DFT results

r2SCAN ΔSCF on r2SCAN+rVV10 geometries predicts that a surface O atom (bonded to H and Zn; accepting an H bond from O; 0.6 Å above the adsorbate-free surface's top heavy atom) beside the adsorbed product of the step O-SnMe3* + H2O → O-SnMe2(OH)* + CH4 (earlier: SnMe4 binds at O-H and loses Me as CH4) on hydroxylated wurtzite ZnO(0001) (5.6 bridging OH/nm²) (adsorbate coverage of 0.92 per nm²) (remark: its lab check passed, but had no case like this; the slab has an unscreened polarization field; the product may have lower forms) has a screening component of the substrate-referenced oxygen 1s binding-energy shift of 1.15 eV.